Calculated properties

BEEF-vdW against the same mixture relaxed again run on Sc2MoN [P4/nmm], compare: mixture finished: BEEF-vdW energy relative to the mixture of competing phases = 14 meV per atom
BEEF-vdW against the same mixture relaxed again run on WNiRu [P-6m2], compare: mixture finished: BEEF-vdW energy relative to the mixture of competing phases = -4 meV per atom
BEEF-vdW against the same mixture relaxed again run on LiRh2Al [Fm-3m], compare: mixture finished: BEEF-vdW energy relative to the mixture of competing phases = 12 meV per atom
BEEF-vdW against the same mixture relaxed again run on TiTa3N6 [No. 5], compare: mixture finished: BEEF-vdW energy relative to the mixture of competing phases = 58 meV per atom
BEEF-vdW against the same mixture relaxed again run on MnFe2Pd [No. 123], compare: mixture finished: BEEF-vdW energy relative to the mixture of competing phases = 173 meV per atom
BEEF-vdW against the same mixture relaxed again run on ZnAl2SiN4 [No. 31], compare: mixture finished: BEEF-vdW energy relative to the mixture of competing phases = -7 meV per atom
BEEF-vdW against the same mixture relaxed again run on Be3SiB2 [P31], compare: mixture finished: BEEF-vdW energy relative to the mixture of competing phases = 21 meV per atom